Simulation summary

geminal-silanol-terminated α-quartz SiO<sub>2</sub>(0001) (9.7 OH nm⁻²), etch step (*O)SiF3 + HCl(g) + H2O(g) → *OH + H2O(g) + SiClF3(g) (HCl breaking the last Si-O back bond, with H2O as the proton's relay; once the site has reacted with 1 HF), 1.44 nm² cell | transition-state theory on HSE06-D3(BJ)//r2SCAN+rVV10 with a ωB97M-V cluster correction (remark: r2SCAN+rVV10 missed its lab check on barriers; a proton is already shared or passed in the adsorbed state; the products lie above the transition state) | log10 k (k in s⁻¹, reaction from the adsorbed state, 25 °C) -12.0 | log10 k (k in s⁻¹, reaction from the adsorbed state, 250 °C) -1.8
(0001) face of beta-Si<sub>3</sub>N<sub>4</sub> carrying 6.0 NH<sub>2</sub> and 6.0 NH groups per square nanometer, etch step (*N)SiF3 + HCl(g) + NH3(g) → *NH + NH3(g) + SiClF3(g) (HCl breaking the last Si-N back bond, with NH3 as the proton's relay; once the site has reacted with 2 HF), 1.50 nm² cell | transition-state theory on r2SCAN+rVV10 (remark: this method missed its lab check on barriers; a higher saddle may lie on the way; a proton is already shared or passed in the adsorbed state; the products lie above the transition state) | log10 k (k in s⁻¹, reaction from the adsorbed state, 25 °C) -9.1 | log10 k (k in s⁻¹, reaction from the adsorbed state, 250 °C) 0.1 | log10 k (k in s⁻¹, reaction from the adsorbed state, 600 °C) 5.0